At the r²SCAN level, Ta6 V1 W1 (space group I4/mmm, #139) shows a vanadium electric field gradient (Vzz) of 0.55 ×10²¹ V/m², an EFG asymmetry parameter η at the V site of 0.29, a magnitude of the V quadrupole coupling constant of 0.695 MHz, a highest nuclear quadrupole resonance frequency of vanadium of 0.148 MHz, a tungsten electric field gradient (Vzz) of -4.90 ×10²¹ V/m² and an EFG asymmetry parameter η at the W site of 0.04. At the r2SCAN+rVV10 level, C12H26Br2CaN6O8 (space group P-1, #2) shows a mean Bader charge on calcium atoms of 1.68 e, a mean Bader charge on carbon atoms of 0.67 e, a mean Bader charge on oxygen atoms of -1.28 e, a mean Bader charge on nitrogen atoms of -1.28 e, a mean Bader charge on hydrogen atoms of 0.37 e and a mean Bader charge on bromine atoms of -0.74 e. At the r2SCAN+rVV10 level, CH4N6 (space group P21/c, #14) shows an E_hull of 275 meV/atom, an E_coh of 4.10 eV/atom and a mass density of 1.69 g/cm³. At the r²SCAN level, cubic perovskite RbPbCl3 shows a r²SCAN energy gap without spin-orbit interaction of 2.35 eV. At the r²SCAN level, CsMgAlH6 (space group Imma) shows an E_hull of 0.0 meV/atom, an E_coh of 2.52 eV/atom and a mass density of 2.77 g/cm³. According to r2SCAN+U, Ca2 O6 Sc1 U1 (space group P21/c, #14) has an electron effective mass at 7° from c* of 1.6 m_e, an electron m* (∥ b) of 2.0 m_e and a conduction-band effective mass at 7° from the a axis of 2.4 m_e. According to r2SCAN+rVV10 shifted to the HSE06 gap, K1 Pu1 S3 Zn1 (space group Cmcm, #63) has a computed excess of the optical onset over the energy gap of 0.55 eV, a lowest photon energy with direct absorption coefficient α_dir ≥ 10 μm⁻¹ of 2.92 eV, an α_direct at λ = 589 nm of 0.00 per μm and an ideal PCE at 0.5 μm absorber thickness (direct transitions only) of 9.0 %. According to r²SCAN, Cu2 Ti3 (space group I4/mmm, #139) has an avg. Bader vol. (Ti) of 14.4 Å3 and an avg. Bader vol. (Cu) of 15.3 Å3. At the r²SCAN level, Ca3 Ga2 In1 (space group P4/mmm, #123) shows a L* value of 83, an a* coordinate in CIELAB color space of 5, a b* value of 11 and a CIELAB chroma C* of 12. According to r2SCAN+rVV10 shifted to the HSE06 gap, Ag1 Br3 Li1 Tl1 (space group P21/m, #11) has a refractive index at 589 nm for light polarized along b of 2.12, a n at 589 nm along the indicatrix axis 46° from the crystallographic c axis of 2.13 and a n (λ = 589 nm, E at 30° to a) of 2.18. At the r2SCAN+rVV10 level, Ag1 Au1 Cs4 P2 (space group C2/m, #12) shows a hole eff. mass (b direction) of 0.81 m_e, a mh at 7° to the (001) plane normal of 1.4 m_e and an effective mass of holes at 7° to the a-axis of 3.4 m_e. At the r2SCAN+rVV10 level, Hg1 In2 Te2 (space group P21/m, #11) (remark: elastically unstable) shows a C46 of -0.8 GPa. According to r²SCAN, La1 Na4 Sc3 Se8 (space group R-3m, #166) has a me* (DOS) of 1.5 m_e, an effective density of states in the conduction band at room temperature of 4.6e+19 cm^-3, an energy of the next conduction band above the lowest one of 0.00 eV, an effective mass of a hole (m*h) of 0.77 m_e, a hole DOS mass mdh of 1.7 m_e and a valence-band effective DOS at room temperature of 5.4e+19 cm^-3. According to r²SCAN, Y2Pd4ZnGe3 (space group P-4m2) has a 4s-projected electron count per Ge site in the occupied bands of 1.4, a centre of gravity of the occupied Ge 4s states with respect to the Fermi energy of -9.17 eV, a 4p-projected electron count per Ge site in the occupied bands of 3.1 and a centre of gravity of the occupied Ge 4p states with respect to the Fermi energy of -3.30 eV. At the r²SCAN level, Ba1 Ca1 Ni1 Sr2 (space group P4/mmm, #123) shows a ΔHf of 0.1 eV/atom. According to r²SCAN, FeB-type YPt has a 4d-projected electron count per Y site in the occupied bands of 2.0, a centre of gravity of the occupied Y 4d states with respect to the Fermi energy of -2.74 eV, a 5d-projected electron count per Pt site in the occupied bands of 9.0 and a centre of gravity of the occupied Pt 5d states with respect to the Fermi energy of -3.42 eV. According to r²SCAN, Ag5 Au1 Sn2 (space group Pbam, #55) has a ΔHf of 0.0 eV/atom. At the r²SCAN level, Al3 Co1 Ni1 Rh1 Zr3 (space group P-6, #174) shows a 4d-projected electron count per Rh site in the occupied bands of 8.3, a centre of gravity of the occupied Rh 4d states with respect to the Fermi energy of -3.01 eV, a 3p-projected electron count per Al site in the occupied bands of 2.4 and a centre of gravity of the occupied Al 3p states with respect to the Fermi energy of -2.88 eV. At the r2SCAN+rVV10 level, C8H10Br2 (space group C2/c, #15) shows a conduction-band effective mass at 6° from the a axis of 1.5 m_e, an electron effective mass at 6° from c* of 2.4 m_e and an electron m* (∥ b) of 5.2 m_e. According to r2SCAN + spin-orbit coupling, K1 Pt2 S3 (space group R-3m, #166) has a spin splitting ΔEVB of 0.00 meV, a valence-band spin-splitting constant of 0.00 eV Å, a conduction-band spin splitting of 0.00 meV and a spin-splitting parameter α of the conduction band of 0.00 eV Å. At the r²SCAN level, Bi1 Hf7 (space group I4/mmm, #139) shows an interband ε2 at 3 eV of 15 and an interband ε2 at 5 eV of 9.9. According to r²SCAN, YCuGe3 (space group P2/m) has an avg. Bader vol. (Y) of 16.1 Å3, an avg. Bader vol. (Cu) of 14.7 Å3 and an avg. Bader vol. (Ge) of 21.0 Å3. According to r2SCAN+rVV10, CsK2BP2 (space group C2/c) has a magnitude of the K quadrupole coupling constant of 2.70 MHz, a highest nuclear quadrupole resonance frequency of potassium of 1.49 MHz, a boron electric field gradient (Vzz) of -2.92 ×10²¹ V/m², an EFG asymmetry parameter η at the B site of 0.02, a magnitude of the B quadrupole coupling constant of 2.86 MHz and a highest nuclear quadrupole resonance frequency of boron of 1.43 MHz. At the r²SCAN level, Hf3 N8 Sc1 Zr3 (space group R-3m, #166) shows a magnitude of the Hf quadrupole coupling constant of 493 MHz, a highest nuclear quadrupole resonance frequency of hafnium of 96.4 MHz, a zirconium electric field gradient (Vzz) of -2.55 ×10²¹ V/m², an EFG asymmetry parameter η at the Zr site of 0.78, a magnitude of the Zr quadrupole coupling constant of 10.9 MHz and a highest nuclear quadrupole resonance frequency of zirconium of 2.98 MHz.